DFT results

Compound, Space group, Functional, Result
K2LiMnCl6, "P-3m1, #164", r2SCAN+U+rVV10, shortest Mn–Cl bond length 2.40 Å; shortest Li–Cl bond length 2.49 Å; shortest K–Cl bond length 3.38 Å
Ti2MoAl, "Fm-3m, #225", r2SCAN meta-GGA, cell volume per atom 16 Å³/atom